| Crystal | Symmetry | Theory | Heat of formation [eV/atom] |
|---|---|---|---|
| NaBiSe2 | R-3m | DFT-PBE | -0.74 |